Simulation summary

r2SCAN gives Mn2CrGa (P4/mmm) a states at the Fermi level per eV per atom of its element (Mn 3d) of 0.31, a states at the Fermi level per eV per atom of its element (Cr 3d) of 0.57, a states at the Fermi level per eV per atom of its element (Ga 4s) of 0.082 and a states at the Fermi level per eV per atom of its element (Ga 4p) of 0.24. r2SCAN gives RuV4S8 (P63/mmc) a nearest neighbours (V–S) of 2.32 Å and a nearest neighbours (Ru–S) of 2.37 Å. r2SCAN predicts that MgRh2Ga (P4/mmm) has an interband ε2 (0.5 eV) of 17, an interband ε2 (0.75 eV) of 15, an interband ε2 (1 eV) of 15, an interband ε2 (1.25 eV) of 15, an interband ε2 (1.5 eV) of 16 and an interband ε2 (2 eV) of 16. r2SCAN+rVV10 gives RbTlS (P3m1) a mean electron effective mass of 0.31 m_e. r2SCAN gives LaHfAu2Ga2 (P-6m2) an absorption of a small sphere in water (400 to 700 nm) of 15 μm²/μm³ and an absorption of a small sphere in water (700 to 1350 nm) of 5.6 μm²/μm³. r2SCAN predicts that SrSi7N10 (Pc) has an elastic constant (C44) of 86.7 GPa, an elastic constant (C55) of 110 GPa, an elastic constant (C66) of 112 GPa, an elastic constant (C15) of -16.5 GPa, an elastic constant (C25) of -16.3 GPa and an elastic constant (C35) of -15.4 GPa. r2SCAN gives IrPtSn4 (P4/mmm) a nearest neighbours (Ir–Sn) of 2.76 Å and a nearest neighbours (Pt–Sn) of 2.79 Å. r2SCAN gives LiNiN (Pmc21) an electron mass (along a) of 0.23 m_e, an electron mass (along c) of 0.65 m_e and an electron mass (along b) of 3.6 m_e. HSE06 gives Sn3Sb4 (R-3m) a computed band gap of 0.0 eV. r2SCAN predicts that SrLa2Au2 (P4/mbm) has a field gradient Vzz (Sr) of 6.02 ×10²¹ V/m², a field gradient's asymmetry (Sr) of 0.00, a quadrupole coupling size (Sr) of 44.4 MHz, a highest NQR line (Sr) of 7.40 MHz, a field gradient Vzz (La) of 6.55 ×10²¹ V/m² and a field gradient's asymmetry (La) of 0.57. r2SCAN gives CdMnCr4Se8 (F-43m) an energy above hull of 2 meV/atom, a cohesive energy of 3.62 eV/atom and a density of 5.40 g/cm³. r2SCAN predicts that KLaCr2O8 (P21/c) has a mean Bader charge (K) of 0.90 e, a mean Bader charge (La) of 2.29 e, a mean Bader charge (Cr) of 2.19 e and a mean Bader charge (O) of -0.95 e. r2SCAN gives Zr2Rh3Si4 (Cmce) a plasma frequency of 3.15 eV, a rms Fermi velocity of 4.22 ×10⁵ m/s, a resistivity times mean free path of 23.5 ×10⁻¹⁶ Ω m², a lowest plasma frequency of 2.59 eV, a highest plasma frequency of 3.83 eV and a resistivity times mean free path along best axis of 17.7 ×10⁻¹⁶ Ω m². In experiments on Rh(NH3)3Cl3 (phase not stated), the refractive index is 1.766 (least principal value). r2SCAN+rVV10 shifted to the HSE06 gap predicts that trichlorotriamminerhodium(III) (P21/m) has a refractive index at 589 nm (at 32° from a) of 1.82, a refractive index at 589 nm (at 36° from c) of 1.86 and a refractive index at 589 nm (along b) of 1.86. r2SCAN predicts that Bi5Ir2O12 (C2/m) has a log moment slope with log volume of 4.81 and a hydrostatic bulk modulus of 119 GPa. r2SCAN+rVV10 predicts that rock-salt calcium monotelluride (Fm-3m) has a bulk over shear modulus of 1.52, a longitudinal sound speed of 4.24 km/s, a transverse sound speed of 2.51 km/s, a mean sound speed of 2.78 km/s, a Debye temperature of 261 K and a minimum lattice thermal conductivity of 0.51 W/(m K).